First-principles data

YFe2RuB2 (space group R-3m) was studied in r2SCAN, where its enthalpy of formation equals -0.35 eV/atom.
In$_{4}$Mn$_{3}$Zn$_{2}$Bi$_{2}$Te$_{8}$ (space group Pmm2) was studied in HSE06, where its computed bandgap energy equals 0.75 eV.
A (10-10)-oriented surface of Al$_{2}$Ru$_{3}$Cr (space group P-3m1) was studied in r2SCAN, where its specific surface energy equals 2.69 J/m^2.
Within r2SCAN, AlInSrO$_{4}$ (space group P2$_{1}$2$_{1}$2$_{1}$) is found to have an average volume per atom of 13.2 Å^3/atom.